Computed values

Within r2SCAN, NiPdCo3 (11-20) (R3m) (5.1 Å thick film) (remark: doubtful: it includes the strain energy of another functional's geometry) is found to have a γ_surf of 2.1 J/m2.
Within HSE06+D3, a sheet of LaHBr2 (P63/mmc) (1 layer) is found to have an electron affinity χ of 2.7 eV.
Within PBEsol, AgScSrSeTe2 (Cmcm) is found to have a bulk modulus K of 49 GPa.
Within SevenNet-l3i5 (machine-learned potential), neutral N in an interstitial position (N_i) in NiMg11Sr (P-1) (26 atoms per supercell, pure elements as reference) is found to have an energy of formation of -0.9 eV.
In2Ir2Ca (Fmmm) was studied in PBEsol, where its unit cell dimension a equals 6.191 Å, its unit cell dimension b equals 6.209 Å, its cell length c equals 11.05 Å, its density equals 10.23 g/cm3, its mean nearest-neighbour (NN) spacing equals 2.701 Å and its average nearest-neighbor distance around Ca (CN = 16) equals 3.425 Å.
Within HSE06, a (110) surface slab of Ag4Au (~9 Å thick ({210} of the parent cubic lattice), outermost Ag replaced by Pd) is found to have a work function of 4.4 eV.
Ag2CaSiSe4 (100) (I222) (3.5 Å thick film) was studied in HSE06, where its γ_surf equals 0.2 J/m2.
La5PtZn4 (P4/mmm) was studied in r2SCAN+SOC (remark: doubtful: it includes the strain energy of another functional's geometry), where its formation energy equals -0.5 eV per atom.
Within PBEsol, O substituting for N (O_N) (site 1 of 7) in NbTi3Zr3N7 (Cm) (substituted fraction x = 1/21) is found to have an electronic density of states near the Fermi level (within about 0.4 eV) of 0.386 states/eV per atom.
Within LDA, the (010) surface of Sc7Co2Se2 (Imm2) (13.8 Å film) is found to have a work function of 3.9 eV.
InY2P (R-3m) was studied in r2SCAN, where its unit cell dimension a equals 3.918 Å, its cell length c equals 23.76 Å, its density equals 5.104 g/cm3, its mean nearest-neighbour (NN) spacing equals 2.898 Å and its minimum atomic pair distance r_min equals 2.776 Å.
Within PBEsol, V7ScTa4 (Cmm2) (small pair separation) (remark: doubtful: the average over energy may be far from the value at the Fermi level itself, and can even change the other way) is found to have an electronic density of states near the Fermi level (within about 0.4 eV) of 1.299 states/eV per atom.